Simulation summary

Formula  Symmetry  Case  Functional  Atomic volume [Å3/atom]
Sn4Cu2Ni  C2/m, monoclinic  ε_[001] = +2%, uniaxial  r2SCAN  19.1